Calculated properties

formula & symmetry & case & functional & remark & isotropic hyperfine interaction with the ²⁹Si nucleus [MHz] & anisotropic part b of the silicon-29 hyperfine interaction (where A∥ = a + 2b) [MHz] \\
\hline
4H-SiC & - & B at the C position (B$_{\mathrm{C}}$), 4H polytype, charge 0, spin 1/2, on the quasi-cubic site of C, about C1 symmetry, nucleus: Si with 3 C at 1.87 to 1.90 Å and 1 B at 1.99 Å, 1.99 Å from the atom with the most spin & r2SCAN on HSE06 geometries & the isotropic part lacks core polarization & -24.5 & -16.9 \\
beta-Si$_3$N$_4$ & P6$_3$/m & Fe at the Si position (Fe$_{\mathrm{Si}}$), charge +1, spin 5/2, about Cs symmetry, nucleus: Si with 4 N at 1.72 to 1.74 Å, 3.03 Å from the atom with the most spin, mean of 4 alike & HSE06 & a state with opposed spins is lower; not HSE06's ground state; the isotropic part lacks core polarization & -3.01 & -0.61 \\
Si-I & - & substitutional Zn impurity complexed with a substitutional Zn impurity (Zn$_{\mathrm{Si}}$–Zn$_{\mathrm{Si}}$), charge 0, spin 1, about D3d symmetry, nucleus: Si with 4 Si at 2.35 to 2.36 Å, 5.87 Å from the atom with the most spin, mean of 12 alike & HSE06 & the ground state is unsure; probably depends on the cell's size; the isotropic part lacks core polarization & -0.10 & -0.54 \\
alpha-quartz SiO$_2$ & P3$_2$21 & Sn at the Si position complexed with an O vacancy defect (Sn$_{\mathrm{Si}}$–Vac$_{\mathrm{O}}$), charge +1, spin 1/2, about C1 symmetry, nucleus: Si with 4 O at 1.60 to 1.62 Å, 3.31 Å from the atom with the most spin & PBEsol on HSE06 geometries & this charge is never the stable one; the isotropic part lacks core polarization & -26.0 & -2.15 \\
sinoite (Si$_2$N$_2$O) & - & Cu at the Si position (Cu$_{\mathrm{Si}}$), charge -2, spin 1/2, about C1 symmetry, nucleus: Si with 1 O at 1.64 Å and 3 N at 1.65 to 1.74 Å, 2.93 Å from the atom with the most spin & DD-PBE0 on HSE06 geometries & the isotropic part lacks core polarization & 4.53 & 0.48 \\
HfSiO4 & I41/amd & Si on Hf's site, charge -1, spin 1/2, about C1 symmetry, nucleus: Si with 3 O at 1.74 to 1.78 Å, part of the defect and with the most spin & DD-PBE0 on HSE06 geometries & the isotropic part lacks core polarization & -2643 & -49.2 \\